At the r2SCAN + transition-state theory level, interstitial H in amorphous InGaZnO4 (168-atom sample no. 7) (remark: a learned potential made the glass; the activation energy is too high, to judge by measurements) shows an activation energy of the defect diffusion coefficient, charge +1, 100–400 °C of 1.15 eV and a log10 of the frequency factor D0 for diffusion in cm²/s, charge +1, 100–400 °C of -2.1.